DFT results

Task: estimate the DFT-PBEsol result for a foreign Cu atom on the (111) crystal face of cobalt (space group Fm-3m) (unreconstructed, with the B step (close-packed, with a triangular microfacet), on the vicinal (332) surface with terraces 11.3 Å wide, one Cu per 7.3 Å of step, with Cu in place of a top-layer Co atom at the step's foot).
Answer: Cu site moment, m(Cu) 0.1 Bohr magnetons